* gas-phase reaction Ru(iPr-amd)2(CO)2 + NH3 → Ru(NH2)(iPr-amd)(CO)2 + HiPr-amd, iPr-amd: N,N'-diisopropylacetamidinato: transition-state theory on PBE0-D3(BJ) (remark: not checked against measurements; the saddle lies below the separated products; the barrier from the reactants' complex may be much higher) lg(k′/s⁻¹) at 200 °C and 100 Pa coreactant partial pressure, pseudo-first-order -3.2, lg(k′/s⁻¹) at 300 °C and 100 Pa coreactant partial pressure, pseudo-first-order -0.7, lg(k′/s⁻¹) at 400 °C and 100 Pa coreactant partial pressure, pseudo-first-order 0.4
* wurtzite-phase AlN(0001) layer between two platinum (111) contacts held at the same potential, thickness = 12 cation planes, misfit strain applied to the fcc Pt electrodes, abrupt interfaces and a single domain assumed: RPBE on r²SCAN+rVV10 geometries (remark: the same calculation in r2SCAN+rVV10 missed its lab check; an electrode reconstructed; includes any change in the interface's bonding) change in electron barrier height on polarisation reversal (pointing away from the electrode minus towards it) 0.06 eV
* the reaction Al(N(CH3)2)(C2H5)* → Al(N(CH3)2)* + C2H5* on Al-terminated γ-TiAl(110): optB88-vdW//rev-vdW-DF2 (remark: this method puts whole depositions too far uphill) ΔEr (each adsorbed species calculated separately) 0.82 eV
* aqueous cleavage of the Si-Si bond of Si(SiH3)(NH2)(OH)-SiH3 (a cluster model of silicon with nitrogen) by water, pure water, 3 explicit water molecules added, via the associative pathway: ωB97M-V/SMD//B3LYP-D4 (remark: this method missed its lab check) electronic complexation energy (reactant complex minus separated reactants) -33.5 kJ/mol, TS1 electronic energy relative to infinitely separated reactants (Si-O bond forming, 2 H transfers) 19.1 kJ/mol, electronic energy ΔE of the addition intermediate referenced to the free reactants -56.2 kJ/mol, electronic energy of the second transition state relative to the separated reactants (Si-Si breaks and H transfer) -7.3 kJ/mol, electronic energy change from the isolated reactants to the product complex -161.5 kJ/mol